Simulation summary

Within PET-OMAD-S (machine-learned potential), VIr (P21/m) (remark: doubtful) is found to have a ΔE<sub>f</sub> of -0.5 eV/atom. Within HSE06, the bismuth tin phosphide Bi<sub>2</sub>Sn<sub>3</sub>P<sub>6</sub> (R3m) is found to have a ΔE<sub>f</sub> of 0.1 eV/atom. Within LDA, the sodium iridium telluride NaIrTe<sub>2</sub> (R3m) is found to have a ΔE<sub>f</sub> of -0.4 eV/atom. intermetallic CaZn<sub>4</sub> (I4/mmm) was studied in PET-MAD-S 1.6 (machine-learned potential) (remark: doubtful: it relaxed to a cell whose proportions differ from the given one's by over 8%), where its ΔE<sub>f</sub> equals -0.3 eV/atom.